Calculated properties

HISS run on threefold-coordinated Ge with a dangling bond, bonded to two Ge and one Si, near the interface of SiO2 on strain-relaxed Si0.25Ge0.75(001), 0.5 Å into the Si0.25Ge0.75 from interface 2, total charge -1, reaction: Ge-H + H in a bond of the channel → bare Ge + H2 (remark: one path at one site in one model; the bonds that change differ from those named; the same calculation in HSE06 missed its lab check) finished: ETS − EIS = 1.31 eV